{"compound": "α-cristobalite SiO2(101) with 4.9 single silanols per nm²", "system": "band of the Si-O stretch of O bonded to Hf and Si (mixed with the Hf-O stretch of O bonded to Hf and Si; one mode per cell) at the reacting site before the step Hf-O-H* + SiH3(NiPr2) → Hf-O-SiH3* + HNiPr2 (earlier: HfCl4 binds at O-H and loses Cl as HCl, then H2O replaces the grafted group's Cl with OH, releasing HCl (three times)), 1.6 nm² cell", "method": "DFT-PBEsol", "remark": "not checked against measurements", "IR band intensity per simulation cell (electric field along the surface normal) [km/mol]": 170}
{"compound": "β-Si3N4(0001) covered with NH2 (6.0 nm⁻²) and NH (6.0 nm⁻²)", "system": "band of the antisymmetric deformation of CH3 bonded to N (mixed with the antisymmetric deformation of CH3 bonded to C; scissor of CH2 bonded to C and N; 6 modes per cell) at the reacting site after the step N-H* + Hf(NEtMe)4 → N-Hf(NEtMe)3* + HNEtMe, cell area 1.5 nm²", "method": "DFT-PBEsol", "remark": "not checked against measurements; the product may have lower forms", "IR band intensity per simulation cell (electric field along the surface normal) [km/mol]": 20}
{"compound": "H:Si(001)-2×1", "system": "band of the scissor of SiH2 bonded to two Si (2 modes per cell) at the reacting site before the step H* + H* → H2(g) (with both atoms from the first of two neighbouring top atoms that aren't dimerised (SiH-H and SiH-H); each site atom also has an outer H), cell area 2.4 nm²", "method": "DFT-PBEsol", "remark": "not checked against measurements", "IR band intensity per simulation cell (electric field along the surface normal) [km/mol]": 20}
{"compound": "hydroxylated monoclinic HfO2(-111) with terminal and bridging OH densities of 2.3 and 2.3 nm⁻² respectively", "system": "band of the O-H stretch of hydrogen-bonded OH bonded to two Hf (the higher in wavenumber of 2 such; one mode per cell) at the reacting site before the step (O)2HfCl2* + H2O → (O)2HfCl(OH)* + HCl (earlier: HfCl4 binds at O-H and loses Cl as HCl, then the grafted group loses Cl as HCl to another O-H), cell area 1.3 nm²", "method": "r2SCAN+rVV10", "remark": "not checked against measurements", "IR band intensity per simulation cell (electric field along the surface normal) [km/mol]": 16}
{"compound": "hydroxylated α-Al2O3(0001) surface with 15.3 bridging OH groups per nm²", "system": "band of the O-H stretch of hydrogen-bonded OH bonded to two Al (one mode per cell) at the reacting site before the step O-H* + O-HfCl3* → (O)2HfCl2* + HCl (earlier: HfCl4 binds at O-H and loses Cl as HCl), cell area 1.4 nm²", "method": "rev-vdW-DF2", "remark": "not checked against measurements", "IR band intensity per simulation cell (electric field along the surface normal) [km/mol]": 8.1}